Calculated properties

- Sc3IrRhCu (space group C2/m): SevenNet-0 (machine-learned potential) bulk modulus B 132 GPa
- Ba2PtCuSb2 (space group P-6m2), neutral Sb vacancy (next to 3 Cu), 24-atom cell: hybrid DFT (HSE06) density of states within about 0.4 eV of the Fermi energy 0.233 states/eV per atom
- stishovite (SiO2) (space group P42/mnm), Na substituting for Si, 12.5% Na: DFT (PBEsol) (remark: doubtful: the moment doesn't fit the electron count, so bands are partly filled on this k-mesh) cell spin magnetic moment 0.780 μB, maximum spin magnetic moment on a single atom 0.380 μB
- CsCaBr3 (space group Cmcm), (100) surface, 6.4 Å film: HSE12s calculated band-gap energy 4.19 eV
- Hf2Zr3Sb3 (space group P63/mcm), neutral Sb vacancy, 32-atom cell: DFT (r2SCAN) density of states within about 0.4 eV of the Fermi energy 0.707 states/eV per atom
- Cu3AsS4 (space group P-43m), Ta substituting for As, 1 in 4: mBEEF (remark: doubtful: the average over energy may be far from the value at the Fermi level itself, and can even change the other way) density of states within about 0.4 eV of the Fermi energy 0.345 states/eV per atom
- cubic Co8N (space group No. 225), (111)-oriented surface, 8.2 Å film: DFT (r2SCAN) density of states within about 0.2 eV of the Fermi energy 0.749 states/eV per atom, spin polarization ratio near the Fermi energy -60.89 %, maximum spin magnetic moment on a single atom 2.073 μB
- trigonal CsRbCd2P2 (space group No. 164), neutral antisite cesium on the rubidium sublattice, 24-atom cell: evGW0@r2SCAN calculated widest gap in the density of states around EF 0.830 eV, calculated HOMO-LUMO gap 0.830 eV
- orthorhombic Hf6ReW2Pt3 (space group No. 65): HSEsol calculated band-gap energy 0.00 eV
- triclinic ordered GaP0.5Sb0.5 (space group No. 1): DFT (r2SCAN) a 4.095 angstrom, cell parameter along the b axis 7.099 angstrom, c lattice constant 10.79 angstrom
- rhombohedral Al5B2N7 (space group No. 160), carbon incorporated on the nitrogen sublattice (site 5 of 7), 14.3% C: DFT (PBEsol) calculated widest gap in the density of states around EF 0.671 eV, calculated HOMO-LUMO gap 0.000 eV
- Mg2TiSn (space group P4/mmm), neutral Sn vacancy, 32-atom cell: DFT (r2SCAN) mean radial displacement of the defect's first coordination shell (positive outward) -0.018 angstrom, largest displacement of a host atom 0.131 angstrom